YAG (Al5Y3O12), point defect Ca_Y, in the growth that favours it most, with chemical potentials relative to the elements of -5.38 eV for Ca and -8.23 eV for Y; r2SCAN with HSE06 band edges + a polaron self-interaction correction (remark: not checked against measurements); defect formation energy at the valence band maximum (q = 0) 1.38 eV
Al4Sb3As (P-43m, no. 215), point defect C_As, an ordered alloy, in the growth that favours it most, with chemical potentials relative to the elements of 0 eV for C and -0.82 eV for As; r2SCAN+rVV10 with HSE06 band edges (remark: not checked against measurements); defect formation energy at the valence band maximum (q = 0) 2.12 eV; defect formation energy at the valence band maximum (q = -1) 2.20 eV; defect formation energy E^f for a mid-gap Fermi level 1.49 eV
zinc-blende AlP (F-43m), Mn on Al's site, in the growth that favours it most, with chemical potentials relative to the elements of -0.71 eV for Mn and -0.98 eV for Al; r2SCAN with HSE06 band edges (remark: not checked against measurements); defect formation energy at the valence band maximum (q = +1) 0.79 eV; defect formation energy at the valence band maximum (q = 0) 1.23 eV; defect formation energy at the valence band maximum (q = -1) 2.19 eV; defect formation energy E^f for a mid-gap Fermi level 1.05 eV
Ge4SeS3 (P-1, no. 2), point defect Si_i, an ordered alloy, in the growth that favours it most, with chemical potentials relative to the elements of -1.06 eV for Si; r2SCAN+rVV10 with HSE06 band edges (remark: a lower state may be missing; not checked against measurements); defect formation energy at the valence band maximum (q = +4) 1.39 eV; defect formation energy at the valence band maximum (q = +3) 1.55 eV; defect formation energy at the valence band maximum (q = +2) 1.65 eV; defect formation energy at the valence band maximum (q = +1) 2.53 eV; defect formation energy at the valence band maximum (q = 0) 3.25 eV; defect formation energy at the valence band maximum (q = -1) 3.99 eV
zircon-type HfSiO4, point defect N_i, in the growth that favours it most, with chemical potentials relative to the elements of -1.03 eV for N; r2SCAN with HSE06 band edges (remark: a lower state may be missing; not checked against measurements); defect formation energy at the valence band maximum (q = +3) 0.43 eV; defect formation energy at the valence band maximum (q = +2) 3.17 eV; defect formation energy at the valence band maximum (q = 0) 6.62 eV; defect formation energy at the valence band maximum (q = -1) 9.67 eV; defect formation energy at the valence band maximum (q = -2) 15.15 eV; defect formation energy at the valence band maximum (q = -3) 19.19 eV